Simulation summary

r²SCAN, for the best-conducting or the mean polarisation predicts that Sr2Nb5O9 (space group P4/mmm, no. 123) has a ħω at interband Im ε = 1 (best-conducting or mean polarization) of 0.53 eV.
r²SCAN+rVV10, for the best-conducting or the mean polarisation predicts that Si2TeS (space group Pm) has a ħω at interband Im ε = 1 (best-conducting or mean polarization) of 0.45 eV.
r²SCAN, for the best-conducting or the mean polarisation predicts that BiMn2O6 (space group P-31m) has a ħω at interband Im ε = 1 (best-conducting or mean polarization) of 0.37 eV.
r²SCAN, for the best-conducting or the mean polarisation predicts that Sr5Bi3O12 (space group P-1) has a ħω at interband Im ε = 1 (best-conducting or mean polarization) of 1.49 eV and a first plasmon energy E_p (best-conducting or mean polarisation) of 0.78 eV.